| Crystal | Space group | System | Functional | Calculated E<sub>g</sub> [eV] |
|---|---|---|---|---|
| CuNiSr<sub>2</sub> | P6<sub>3</sub>/mmc | (10-10) facet, 10.8 Å thick film | DFT-HSE06 | 0.0 |
| ordered Cd<sub>0.75</sub>Zn<sub>0.25</sub>Te | Cm | - | DFT-HSE06 | 1.7 |
| MgBaS<sub>2</sub> | Pnma | (100) facet, 10.7 Å thick film | HISS+SOC | 2.8 |
| Cu<sub>10</sub>AuAg<sub>5</sub> | Immm | - | DFT-PBEsol | 0.0 |
| ScAgAs2 | - | (101) film, about 11 Å thick (on the ordered crystal's own axes), with Cd for the outermost Ag | DFT-HSE06 | 0.0 |
| Ga<sub>2</sub>GeTe | I-42d | (110) facet, 4.2 Å thick film | HISS | 1.9 |
| ZnCaAsH | R-3m | (11-20) facet, 10.2 Å thick film | DFT-PBEsol | 0.9 |
| Y2GeAs | Cmcm | (001) surface, 7.9 Å film | mBEEF | 0.0 |
| Mg4GaSn | P4/mmm | (101) surface, 11.4 Å film | HISS | 0.0 |
| Pd4Ni | - | (001) film, about 9 Å thick ({100} on the underlying cubic axes) | SCAN+rVV10 | 0.0 |
| MoNbSi | P-62m | - | DFT-HSE06 | 0.0 |
| KCuTe | P63/mmc | - | HSE12s | 1.7 |